At the r2SCAN level, orthorhombic Hf2NiIr5 [Pbam, No. 55] shows an average Bader volume of Hf of 11.0 Å^3, an average Bader volume of Ni of 11.7 Å^3 and an average Bader volume of Ir of 17.2 Å^3.

At the r2SCAN level, monoclinic Sr2YVO6 [C2/m, No. 12] shows an average Bader volume of Sr of 16.4 Å^3, an average Bader volume of Y of 11.7 Å^3, an average Bader volume of V of 6.1 Å^3 and an average Bader volume of O of 13.6 Å^3.